{"formula": "fluorite-type silica", "xc": "HSE06+BSE", "refractive index at λ = 589 nm from the Bethe–Salpeter equation": 1.997, "measured": "SiO2 (quartz, P3121): refractive index = 1.544 (at 589 nm, birefringent)"}
{"formula": "MgAl2Se4", "sg": "I-4", "xc": "HSE06+BSE", "refractive index at λ = 589 nm from the Bethe–Salpeter equation": 2.569}
{"formula": "InAlO3", "sg": "R3c", "xc": "G0W0+BSE", "refractive index at λ = 589 nm from the Bethe–Salpeter equation": 1.944}
{"formula": "CaAt2", "sg": "P-3m1", "case": "+3% biaxial strain in the (0001) plane, other dimensions held", "xc": "HSE06+BSE", "refractive index at λ = 589 nm from the Bethe–Salpeter equation": 2.318}
{"formula": "BaPbCl4", "sg": "P4/mmm", "xc": "G0W0+BSE", "refractive index at λ = 589 nm from the Bethe–Salpeter equation": 1.972}
{"formula": "MgGeO3", "sg": "P21/m", "case": "at 4 GPa", "xc": "HSE06+BSE", "refractive index at λ = 589 nm from the Bethe–Salpeter equation": 1.816, "measured": "MgGeO3 (phase not stated) at ambient pressure: refractive index = 1.755 (at 589 nm, middle principal value)"}
{"formula": "C7H4BrNS", "sg": "P21", "case": "at 3 GPa", "xc": "G0W0+BSE", "refractive index at λ = 589 nm from the Bethe–Salpeter equation": 2.095}
{"formula": "cubic ZrO2", "sg": "Fm-3m", "xc": "HSE06+BSE", "refractive index at λ = 589 nm from the Bethe–Salpeter equation": 2.365, "measured": "refractive index = 2.15 (cubic, single crystal, at 589 nm)"}
{"formula": "MgC2", "sg": "P42/mnm", "case": "-0.75% biaxial strain in the (110) plane", "xc": "G0W0+BSE", "refractive index at λ = 589 nm from the Bethe–Salpeter equation": 2.025}
{"formula": "CaBi2TiO6", "sg": "R3", "case": "at 16 GPa", "xc": "HSE06+BSE", "refractive index at λ = 589 nm from the Bethe–Salpeter equation": 2.759}
{"formula": "Xe (xenon)", "sg": "P63/mmc", "case": "at 4.5 GPa", "xc": "HSE06+BSE", "refractive index at λ = 589 nm from the Bethe–Salpeter equation": 1.893, "measured": "Xe (solid, Fm-3m) at ambient pressure: refractive index = 1.485 (at 589 nm, 80 K)"}
{"formula": "Zn2GeO4", "sg": "I-42d", "xc": "HSE06+BSE", "refractive index at λ = 589 nm from the Bethe–Salpeter equation": 1.938, "measured": "Zn2GeO4 (hexagonal, R-3): refractive index = 1.769 (at 589 nm, in the basal plane)"}